DFT-r2SCAN run on AgCuZnZr (F4̄3m, cubic) finished: PDOS(E_F) of zirconium 4d orbitals per eV per atom of Zr = 0.82, PDOS(E_F) of copper 3d orbitals per eV per atom of Cu = 0.10, PDOS(E_F) of silver 4d orbitals per eV per atom of Ag = 0.053, PDOS(E_F) of zinc 3d orbitals per eV per atom of Zn = 0.007
DFT-r2SCAN run on FeNi₈Pd₃ (Pm, monoclinic) finished: PDOS(E_F) of iron 3d orbitals per eV per atom of Fe = 0.48, PDOS(E_F) of nickel 3d orbitals per eV per atom of Ni = 0.99, PDOS(E_F) of palladium 4d orbitals per eV per atom of Pd = 0.46